Computed values

wurtzite AlN (P63mc), C on N's site next to Zr on Al's site, charge -1, spin 1/2, about Cs symmetry, nucleus: Al with 4 N at 1.86 to 1.91 Å, 3.01 Å from the atom with the most spin; PBEsol on HSE06 geometries (remark: the isotropic part lacks core polarization); isotropic hyperfine parameter a for ²⁷Al: 42.0 MHz; ²⁷Al anisotropic hyperfine constant b (A∥ = a + 2b): -0.46 MHz